Simulation summary

r²SCAN predicts that K2MgPd2 [P4/nmm] has a ratio of the second-greatest to the greatest of the three principal plasma energies of 1, a mean ε2 of the transitions between bands from 800 to 2500 nm of 6.7, a mean absorption of a small sphere in water from 700 to 1350 nm of 16.0 μm² per μm³ and a mean absorption of a small sphere in water from 400 to 700 nm of 56.7 μm² per μm³. r²SCAN predicts that ordered Sr0.5Ca0.5NbO3 [Pmn21] has a ratio of the second-greatest to the greatest of the three principal plasma energies of 0.96, a mean ε2 of the transitions between bands from 800 to 2500 nm of 1.5, a mean absorption of a small sphere in water from 700 to 1350 nm of 46.4 μm² per μm³ and a mean absorption of a small sphere in water from 400 to 700 nm of 9.5 μm² per μm³. r²SCAN predicts that MgPdSb [P63mc] has a ratio of the second-greatest to the greatest of the three principal plasma energies of 1 and a redness a* less yellowness b* of 41. r²SCAN gives Li3MgAu2In2 [P-4m2] a ratio of the second-greatest to the greatest of the three principal plasma energies of 1. r²SCAN gives ThN6 [P63/m] a ratio of the second-greatest to the greatest of the three principal plasma energies of 0.64. r²SCAN+rVV10 predicts that Ag5HgSbO6 [P-31c] (remark: only rough, in a semimetal) has a ratio of the second-greatest to the greatest of the three principal plasma energies of 1. r²SCAN+rVV10 gives Ga2BiAs [P-4m2] (remark: only rough, in a semimetal) a ratio of the second-greatest to the greatest of the three principal plasma energies of 1. r²SCAN+rVV10 gives LiMg2O2 [R-3m] a ratio of the second-greatest to the greatest of the three principal plasma energies of 1. r²SCAN predicts that Li3MgPd2Ge2 [R-3m] has a ratio of the second-greatest to the greatest of the three principal plasma energies of 1. r²SCAN predicts that Hf4CN2S2 [R-3m] (wavelength: 633, thickness: 10) (remark: only rough, in a semimetal) has a ratio of the second-greatest to the greatest of the three principal plasma energies of 1. r²SCAN+rVV10 gives RaAc2Te3S3 [P21/m] a ratio of the second-greatest to the greatest of the three principal plasma energies of 0.96. r²SCAN gives Li2MgGa [F-43m] a ratio of the second-greatest to the greatest of the three principal plasma energies of 1. r²SCAN+rVV10 gives KBi [P4/mmm] a ratio of the second-greatest to the greatest of the three principal plasma energies of 1. r²SCAN+rVV10 gives AgAuTe4 [P2/c] (remark: only rough, in a semimetal) a ratio of the second-greatest to the greatest of the three principal plasma energies of 0.97. r²SCAN predicts that Li15Cu8Sn6 [R-3m] has a ratio of the second-greatest to the greatest of the three principal plasma energies of 1 and a redness a* less yellowness b* of -42. r²SCAN gives NaMg2Au [Fm-3m] a ratio of the second-greatest to the greatest of the three principal plasma energies of 1.